TiZr2O6 (P-3m1) was studied in HSEsol, where its calculated Eg equals 3.40 eV.